1. Hf2ZrS2Se4 in No. 8, two-dimensional structure, layer number N = 1: MACE-MPA-0+D3(BJ) (machine-learned potential) cleaving energy 0.4 J/m^2